Formula & Symmetry & Case & Functional & Remark & Result \\
\hline
Si(100)-(2×1):H with one H per dimer atom & - & reaction Si-H* + SiH3(NSi2H6) → Si-SiH3* + disilazane, 1.18 nm² periodic slab, gas held at 10 Pa & transition-state theory on rev-vdW-DF2//r²SCAN+rVV10 & this method missed its lab check on sticking probabilities & log10(r$_{net}$ / s⁻¹) per site at 150 °C, competing reactions neglected -15.6; log10(r$_{net}$ / s⁻¹) per site at 250 °C, competing reactions neglected -12.8; log10(r$_{net}$ / s⁻¹) per site at 350 °C, competing reactions neglected -10.9; log10(r$_{net}$ / s⁻¹) per site at 450 °C, competing reactions neglected -9.5 \\
bixbyite In$_{2}$O$_{3}$ & - & indium-site vacancy neighboring a nitrogen dopant on an oxygen site, charge +2, C1 symmetry, local vibrational mode: the highest of 3 found about its light atoms & PBEsol at r²SCAN's lattice & its lab check passed, but had no case like this; the defect has a further local mode, which wasn't calculated & harmonic vibrational frequency 1294 1/cm \\
polar orthorhombic (Pca21) Hf0.5Zr0.5O2 with La on 6.25% of the cation sites and compensating vacancies on 1.56% of the O sites & - & clamped to the polar phase's (001) plane at -3% biaxial strain, in its own lowest orientation, one quasi-random Hf15Zr15La2O63 cell & r²SCAN+rVV10 & - & effective coordination number (ECN) of La 6.4; mean bond length of lanthanum atoms 2.385 angstrom; effective coordination number (ECN) of Hf 6.7; mean bond length of hafnium atoms 2.124 angstrom; effective coordination number (ECN) of Zr 6.5; mean bond length of zirconium atoms 2.133 angstrom \\
Al$_{3}$Lu & Pm$\bar{3}$m & - & PBEsol + defect scattering theory & not checked against measurements; this defect holds the excess only below a site fraction of about 2e-05 at 400 °C & Δρ$_{0}$ per at.% excess Al, Lu-vacancy-compensated, dilute limit 16.4 μΩ·cm \\
unsupported (101) nanosheet comprising 7 cationic layers of orthorhombic Pca21-HfO$_{2}$ & - & polar axis ∥ c, adsorbate-free & r²SCAN+rVV10 & not checked against measurements; it may have no barrier to the lower form; only metastable & mean cation–O bond length for 2-coordinate O on the negatively polarized surface 1.98 angstrom; average partial charge (Bader) of O with cation coordination number 2 at the negative polar surface -1.24 e; mean cation–O bond length for 3-coordinate O on the negatively polarized surface 2.12 angstrom; average partial charge (Bader) of O with cation coordination number 3 at the negative polar surface -1.31 e \\
second transition state in the aqueous cleavage of the Si-O bond of Si(OCH2CH3)3-OCH2CH3 by water & - & 3 further explicit waters, in pure water, associative path; at this point: 2 H transfers & B3LYP-D4/C-PCM & - & silicon–oxygen separation along the bond to the leaving group 1.800 angstrom; magnitude of the imaginary wavenumber 708 1/cm \\
gas-phase dissociative electron attachment e⁻ + InMe2(NSi2H6) → InMe2⁻ + NSi2H6 & - & - & CCSD(T)//ωB97X-D3(BJ) & not checked against measurements & reaction threshold energy from thermochemistry at 0 K 2.51 eV \\
Al(CH$_{3}$)$_{2}$Cl/Rh(211) & - & - & detailed balance with unit sticking on optB88-vdW//rev-vdW-DF2 & the same calculation in rev-vdW-DF2 missed its lab check on binding energies; some starts fell apart, so it may be short-lived & log10 k$_{des}$ (s⁻¹) at 200 °C -8.4; log10 k$_{des}$ (s⁻¹) at 300 °C -4.0; log10 k$_{des}$ (s⁻¹) at 400 °C -0.9 \\
cristobalite-like GeSe$_{2}$ & I$\bar{4}$2d & phosphorus dopant on a selenium site & r²SCAN+rVV10 with HSE06 band edges & this method missed its lab check & most positive thermodynamically stable charge state 1 e; minimum stable charge state -1 e \\
bridged organosilica glass (SiCOH) with 25% CH$_{2}$ and 75% O bridges (simulated as Si$_{32}$C$_{16}$O$_{48}$H$_{32}$) & - & one NH3 molecule, TS geometry, bottleneck site of one supercell, within a ring formed by 9 Si, 3 C and 6 O atoms, centred 2.07 Å from the closest atom of the undistorted network, shortest contact H···O = 1.94 Å & r²SCAN+rVV10 & the glass is a bond-switching model & highest harmonic normal-mode frequency of the gas species with the glass network fixed 3590 1/cm; guest harm. vib. freq. (2nd highest, glass fixed) 3590 1/cm; 3rd highest harmonic frequency from the guest-only partial Hessian 3470 1/cm; 4th largest harmonic wavenumber of the guest species with the host immobilized 1650 1/cm; 5th largest harmonic wavenumber of the guest species with the host immobilized 1650 1/cm; 6th largest harmonic wavenumber of the guest species with the host immobilized 1110 1/cm \\
Al$_{3}$Ru$_{2}$ & I4/mmm & antisite mixing between the sublattices, LRO parameter 0.75, ordered = 1, random = 0 & r²SCAN on PBEsol geometries & run without spin, though such a defect may be magnetic & approximate relative contribution of aluminum to the PDOS at E$_{F}$ 5 %; approximate relative contribution of ruthenium to the PDOS at E$_{F}$ 95 % \\
first transition state in the aqueous cleavage of the Si-Si bond of SiH(OH)-SiH2 in the ring SiH(OH)(SiH2)3 (a cluster model of amorphous silicon) by OH⁻ & - & 3 further explicit waters, etchant at 1 mol/L, associative path; at this point: Si-O forms & ωB97M-V/SMD//B3LYP-D4 & - & Wiberg bond index of the Si–Si bond to the leaving group 0.93; IAO net charge q(Si) of the central atom 0.75 e; IAO atomic charge on the departing Si atom 0.17 e; Wiberg bond index (WBI) for the incipient Si–O bond 0.18 \\
AlAs & - & beryllium dopant on an aluminum site, q = -1, no scattering by free electrons or holes & r²SCAN + T-matrix and Boltzmann transport & this method missed its lab check on dopants that give free carriers; the defect's scattering is probably a little low & defect concentration n$_{d}$ that lowers κ$_{L}$ by 10% at 300 K 3e+19 cm⁻³; defect concentration n$_{d}$ that lowers κ$_{L}$ by 50% at 300 K 5.1e+20 cm⁻³ \\
amorphous In-Ga-Zn oxide (In:Ga:Zn = 1:2:1) & - & Ga atom (neighbours O at 1.83, 1.85 and 1.89 Å; H at 1.61 Å; nearest metal Ga at 2.98 Å; 1.61 Å from the defect) at an O vacancy holding one H (charge +1; as H on metal; the missing O was bonded to 1 In, 2 Ga and 1 Zn; nearest metals Ga at 1.8 Å, In at 2.0 Å, Ga at 2.5 Å, Zn at 2.6 Å and Ga at 3.7 Å) & HSE06 ΔSCF on r²SCAN geometries & not checked against measurements; a learned potential made the glass; without the cell's charged background, about 0.2 eV higher per unit of positive charge & ΔBE(Ga 2p) relative to the Ga mean in the defect-free film -0.10 eV \\
defect complex of an oxygen vacancy and an added fluorine atom near the a-HfO$_{2}$/a-InGaZn$_{4}$O$_{7}$ heterointerface & - & in the amorphous InGaZn$_{4}$O$_{7}$, 0.6 Å away from interface 1 & HSE06 hybrid DFT & one site in one model; shallow levels aren't counted & Fermi-level-independent charge state in the band gap of amorphous InGaZn$_{4}$O$_{7}$ 1 e \\
Ir(111) slab with adsorbed atomic O & - & - & RPBE//rev-vdW-DF2 & the same calculation in rev-vdW-DF2 missed its lab check & energy of formation from H$_{2}$O(g) and H$_{2}$(g) 0.85 eV \\
near-interface Si dangling bond backed by three Si, HfO$_{2}$ on Si(001) & - & 0.7 Å into the Si from interface 2, the lower (001) face of Si against HfO2, total charge +1, reaction: Si-H → bare Si + H in a nearby bond & r2SCAN meta-GGA & one path at one site in one model; a carrier stays in the bands, so the reacting atoms have another charge; the same calculation in HSE06 missed its lab check & forward barrier height 1.86 eV \\
Ir$_{7}$La$_{2}$ & R$\bar{3}$m & r²SCAN geometry & LAK & - & G/A (ballistic) across (0001) 0.374 ×10¹⁵ S/m²; G/A (ballistic) across (10$\bar{1}$0) 0.484 ×10¹⁵ S/m²; G/A (ballistic) across (11$\bar{2}$0) 0.492 ×10¹⁵ S/m²; G/A (ballistic) across (10$\bar{1}$1) 0.484 ×10¹⁵ S/m² \\
Si(OH)$_{3}$-CH$_{3}$ + H$_{2}$O$_{2}$ reaction in water (Si–C bond oxidation, low-k OSG cluster model) & - & stepwise oxidative pathway, 1 M etchant, 3 added explicit waters & DLPNO-CCSD(T)/CBS//B3LYP-D4 plus ωB97M-V/SMD solvation & this method missed its lab check; in ωB97M-V/SMD it lies below a neighboring minimum, so is no barrier from that side & Gibbs energy change at 25 °C on going from the separated reactants to transition state 1 (Si-O formation accompanied by 2 H transfers) 108.4 kJ/mol \\
zinc blende AlN with Ca on 8.33% of the cation sites and O on 8.33% of the anion sites & - & stress-free, one quasi-random Al44Ca4N44O4 cell & r²SCAN+rVV10 & not checked against measurements & lattice parameter a 4.424 angstrom \\
amorphous oxide of Ga and Zn in the atomic ratio 5:1 & - & Ga atom (neighbours O at 1.87 and 1.87 Å; H at 1.68 Å; nearest metal Ga at 2.93 Å; 1.6 Å from the defect) with the most spin in its sphere at an O vacancy holding one H (charge 0; as H on metal; the missing O was bonded to 3 Ga; nearest metals Ga at 1.6 Å, Ga at 1.8 Å, Ga at 2.3 Å, Ga at 3.4 Å and Ga at 3.5 Å) & r2SCAN meta-GGA & a learned potential made the glass; this form is never the stable one in HSE06 & local s spin magnetization inside the PAW sphere 0.199 electrons; p-orbital spin population in the atom's PAW sphere 0.134 electrons; d component of the site-projected spin magnetisation (PAW sphere) 0.000 electrons \\
adsorbed Rh monomer on the clean (0001) surface of beta-Si$_{3}$N$_{4}$ & - & - & HSE06//r²SCAN+rVV10 & the same calculation in r2SCAN+rVV10 missed its lab check on barriers; the surface is metastable, as it has a lower form & lowest hopping diffusion barrier 1.936 eV \\
W(110) (clean surface) & - & reaction C5HF6O2* + H2O → Hhfac + OH* at a full inhibitor layer of hexafluoroacetylacetone (enol) (bound by Hhfac → C5HO2F6* + ½ H2; 2.0 per nm²), simulation cell cross-section 1.48 nm² & rev-vdW-DF2//r²SCAN+rVV10 & r2SCAN+rVV10 missed its lab check on layers' densities and losses & barrier height measured from the adsorbed state 0.60 eV; ΔE‡ relative to the separated reactants -0.40 eV; reaction energy with the products still adsorbed, referenced to the separated reactants -0.55 eV; overall energy change of reaction from isolated reactants to isolated products 2.57 eV; energy required to desorb the gaseous product 3.12 eV \\
gas-phase electron-impact dissociative ionization e + SiF(SH) → SiF⁺ + SH + 2e & - & - & CCSD(T)//ωB97X-D3(BJ) & not checked against measurements & reaction threshold energy from thermochemistry at 0 K 11.08 eV \\
Ru(0001) (clean surface) & - & inhibitor layer of (3-aminopropyl)triethoxysilane (bound by APTES → SiC9H22NO3* + ½ H2), simulation cell cross-section 1.57 nm² & r²SCAN+rVV10 & this method missed its lab check on layers' densities and losses & saturation uptake per unit area, until sites run out or further molecules gain over 2.0 eV less than the first 1.3 molecules per nm² \\
clean Ge(100)-p(2×2) with buckled dimers & - & C atom (bonded to 3 H and C) of intact adsorbed acetic acid, surface coverage 0.78 nm⁻² & PBEsol ΔSCF on r²SCAN+rVV10 geometries & less sure, as electrons probably drifted into a level that the hole pulls down & C 1s binding energy (referenced to the vacuum level of the adsorbate-free surface, calibrated to one measured line) 291.05 eV \\
amorphous InGaZnO$_{4}$ & - & Zn atom (bonded to 4 O at 1.93 to 1.96 Å), defect-free quenched configuration #5 & r²SCAN with semicore states & such values missed their lab check; a learned potential made the glass & zinc-67 quadrupolar coupling C_Q -13.3 MHz \\
amorphous phase of In-Ga-Zn-O with 5:1:6 cation stoichiometry & - & Zn atom (bonded to 4 O at 1.93 to 2.00 Å), defect-free quenched configuration #3 & r2SCAN meta-GGA & such values missed their lab check; a learned potential made the glass & zinc-67 quadrupolar coupling C_Q 22.3 MHz; electric field gradient asymmetry parameter 0.43 \\
B–O bond cleavage in adsorbed BO, leaving B* and O*, on tetragonal MoSi$_{2}$(112) with Si termination & - & - & RPBE//rev-vdW-DF2 & not checked against measurements; the surface itself rearranges; an adsorbed atom has sunk below the surface & ΔE of reaction with adsorbates at infinite separation 0.36 eV \\
gaseous NbH3 & - & name: niobium trihydride & ωB97M-V//ωB97X-D3(BJ) & not checked against measurements & VDE of the anion 1.43 eV \\
gas-phase dissociative electron attachment e⁻ + BMe2(NMe3) → BMe(NMe3) + CH3⁻ & - & - & ωB97M-V//ωB97X-D3(BJ) & not checked against measurements & reaction threshold energy from thermochemistry at 0 K 3.57 eV \\
(101) surface of α-cristobalite SiO$_{2}$ with a single-silanol density of 4.9 nm⁻² & - & Hf atom (in a molecule with no bond to the surface; bonded to 3 N and 5 C) of intact adsorbed HfCp(NMe2)3, surface coverage 0.61 nm⁻² & PBEsol ΔSCF on r²SCAN+rVV10 geometries & its lab check passed, but had no case like this; its calibration, in a metal, may not carry over; less sure for a transition metal in a compound & Hf 4f7/2 binding energy (referenced to the vacuum level of the adsorbate-free surface, calibrated to one measured line) 20.93 eV \\